Calculated properties

ordered AlAs₀.₇₅Sb₀.₂₅ (No. 38) was studied in revPBE, where its computed direct gap Eg,dir equals 0.845 eV.